Computed values

When the etch step (*N)SiF3 + SF4(g) → *N(SF3) + SiF4(g) (SF4 breaking the last Si-N back bond; once the site has reacted with 2 HF; the site also has a dative bond) on β-Si3N4(0001) with 6.0 NH2 and 6.0 NH per nm² (1.50 nm² cell) is calculated with HSE06-D3(BJ)//r2SCAN+rVV10 with a ωB97M-V cluster correction (remark: not checked against measurements; other bonds change too; the reference surface relaxed to a lower form), the reaction energy (from the separated reactants to the separated products) is 0.68 eV and the reaction energy (from the separated reactants to the adsorbed products, before desorption) is 0.35 eV.

We ran rev-vdW-DF2 on the reaction Ta((CH3)3CN)(N(CH3)2)3(NH2)* → Ta((CH3)3CN)(N(CH3)2)3* + NH2* on N-terminated ε-TaN(10-11) (remark: this method puts whole depositions too far uphill) and found that its reaction energy (each species adsorbed separately) is -1.11 eV.

When the reaction AlH(Cp)* → AlH* + (Cp)* on Al-terminated NiAl(100) is calculated with RPBE//rev-vdW-DF2 (remark: this method puts whole depositions too far uphill; an adsorbate's ring lies on the surface, and has nearly left its metal), the reaction energy (each species adsorbed separately) is -0.92 eV.

When the reaction of adsorbed cyclopentadienyl to give adsorbed CHCHCHCHCH on the (111) surface of copper is calculated with rev-vdW-DF2 (remark: not checked against measurements), the reaction energy (each species adsorbed separately) is 1.50 eV.